DFT results

[HSE06] diamond cubic Si (Fd-3m), complex of the vacancy and fluorine in an interstitial position (V_Si–F_i), lowest-energy configuration for each charge state (remark: the spin is unsure; it may have changed its form; a charge isn't stable at this strain): charge transition level ε(0/-1) relative to the VBM at -2% biaxial strain in the (001) plane, most favorable defect orientation = 1.086 eV